Calculations on monoclinic Sb$_2$BP$_2$As [Cm] with LDA yield a calculated bandgap of 0.00 eV.